DFT results

atomic O adsorbed on α-quartz SiO2(0001) with 9.7 F per nm², coverage of 0.70 nm⁻² by r2SCAN+rVV10 (remark: a bond of the surface opens) => shortest O_ads–Si_surf bond distance 1.65 angstrom, shortest O(ads)–O(surf) bond 1.49 angstrom
CaRhIn (space group Pnma), r2SCAN structure, axes b < a < c by HSE06 + Boltzmann transport with a constant mean free path (remark: not checked against measurements) => [ρ(B) − ρ(0)]/ρ(0) (orbital, B ⊥ J, mean of three axes, Bλ = 100 T nm) 3.2 %, [ρ(B) − ρ(0)]/ρ(0) (orbital, B ⊥ J, mean of three axes, Bλ = 1000 T nm) 58 %, longitudinal orbital MR ratio [ρ(B) − ρ(0)]/ρ(0) at Bℓ = 100 T nm, three-axis mean 1.8 %, longitudinal orbital MR ratio [ρ(B) − ρ(0)]/ρ(0) at Bℓ = 1000 T nm, three-axis mean 28 %
SiC (space group P63mc), N on Si's site at the single Shockley stacking fault (3,1) on (0001), 4H polytype, Zhdanov numbers counted towards the Si face, charge +1, relative to its cubic site in the bulk on the polar fault's lower-energy side by HSE06 on r2SCAN geometries (VASP) (remark: not checked against measurements; uncertain by about 0.005 eV from the potential step across the fault) => relative energy of the site in a cubic-stacked layer 0.9 Å from the fault centre towards the anion-terminated face 0.074 eV, site energy ΔE in a hexagonal (h) stacking environment, 1.6 Å from the centre of the planar defect towards the cation-terminated face 0.148 eV, relative energy of the site in a cubic-stacked layer 3.5 Å from the fault centre towards the anion-terminated face -0.013 eV
outward diffusion of C at the Co/Si-terminated CoSi2(110) surface, 1.2 C atoms/nm², from its most stable site up to 2.15 Å deep to that on the surface by RPBE + harmonic transition-state theory on rescaled rev-vdW-DF2 geometries and vibrations (remark: not checked against measurements; a lower route may have been missed) => decimal logarithm of the rate constant k in reciprocal seconds at 200 °C 10.1, decimal logarithm of the rate constant k in reciprocal seconds at 300 °C 10.6, decimal logarithm of the rate constant k in reciprocal seconds at 400 °C 11.0